Computed values

## Al7GaP4As4 in Pmm2
PET-OMAD-S (machine-learned potential) results
V/N: 22 Å³/atom